[r²SCAN+rVV10] C6H6N4O2 [P-1]: modulus of elasticity in shear = 12.5 GPa, modulus of elasticity in tension = 31.3 GPa, Poisson's coefficient ν = 0.26, ρ_calc = 1.73 g/cm³, B = 18.9 GPa, universal anisotropy factor AU = 3.9
[r²SCAN+rVV10] C20H28N4NiO14 [P-1]: modulus of elasticity in shear = 11.7 GPa, modulus of elasticity in tension = 30.5 GPa, Poisson's coefficient ν = 0.30, ρ_calc = 1.76 g/cm³, B = 20.5 GPa, universal anisotropy factor AU = 3.5
[r2SCAN] ordered Ba0.5Sr0.5O [R-3m]: modulus of elasticity in shear = 46.1 GPa, modulus of elasticity in tension = 117 GPa, Poisson's coefficient ν = 0.27, ρ_calc = 5.57 g/cm³, B = 83.4 GPa, universal anisotropy factor AU = 0.05
[r2SCAN] K2HI2O6Cl [Pca2_1]: modulus of elasticity in shear = 15.3 GPa, modulus of elasticity in tension = 38.3 GPa, Poisson's coefficient ν = 0.25, ρ_calc = 3.64 g/cm³, B = 24.9 GPa, universal anisotropy factor AU = 0.39
[r2SCAN] RuNiLaGe2 [I-4m2]: modulus of elasticity in shear = 65.5 GPa, modulus of elasticity in tension = 166 GPa, Poisson's coefficient ν = 0.27, ρ_calc = 8.15 g/cm³, B = 115 GPa, universal anisotropy factor AU = 0.69
[r²SCAN+U] MnNiDy2O6 [P2_1/c]: modulus of elasticity in shear = 93.8 GPa, modulus of elasticity in tension = 243 GPa, Poisson's coefficient ν = 0.30, ρ_calc = 8.22 g/cm³, B = 198 GPa, universal anisotropy factor AU = 0.16
[r2SCAN] CuZnF6 [P-31c]: modulus of elasticity in shear = 35.1 GPa, modulus of elasticity in tension = 86.6 GPa, Poisson's coefficient ν = 0.23, ρ_calc = 4.53 g/cm³, B = 52.7 GPa, universal anisotropy factor AU = 0.41
[r2SCAN] Al5Mg7Ba [Imm2]: modulus of elasticity in shear = 32.7 GPa, modulus of elasticity in tension = 80.2 GPa, Poisson's coefficient ν = 0.22, ρ_calc = 2.59 g/cm³, B = 48.6 GPa, universal anisotropy factor AU = 0.08